MACE-MPA-0 (machine-learned potential) gives RhPtAl2 (P4/mmm) a C44 of 82.01 GPa, a Voigt-Reuss-Hill Poisson ratio ν_VRH of 0.340, a polycrystalline P-wave velocity of 5.361 km s⁻¹, an isotropic aggregate V_S of 2.640 km s⁻¹ and a Debye temperature from elastic wave velocities of 365.1 K. PET-OMAD-S (machine-learned potential) gives Ag2ZnGeTe4 (I-4) a C44 of 22.53 GPa, a Voigt-Reuss-Hill Poisson ratio ν_VRH of 0.343, a polycrystalline P-wave velocity of 3.373 km s⁻¹, an isotropic aggregate V_S of 1.650 km s⁻¹ and a Debye temperature from elastic wave velocities of 178.0 K. r²SCAN predicts that WHfVO6 (P312) (remark: not the ground state) has a C44 of 172.1 GPa, a largest single-site spin moment (m_max) of 2.017 Bohr magnetons, a Voigt-Reuss-Hill Poisson ratio ν_VRH of 0.275, a polycrystalline P-wave velocity of 6.813 km s⁻¹, an isotropic aggregate V_S of 3.798 km s⁻¹ and a Debye temperature from elastic wave velocities of 565.1 K. Stillinger-Weber (force field) gives CdHg3ZnS5 (R3m) a C44 of 25.94 GPa, a Voigt-Reuss-Hill Poisson ratio ν_VRH of 0.325, a polycrystalline P-wave velocity of 4.177 km s⁻¹, an isotropic aggregate V_S of 2.128 km s⁻¹ and a Debye temperature from elastic wave velocities of 246.5 K.